DFT results

* cubic dipotassium hexabromoplatinate: HSE06 hybrid DFT calculated least direct gap 2.03 eV
* Ag3F2 in C2/m: r2SCAN meta-GGA calculated least direct gap 1.78 eV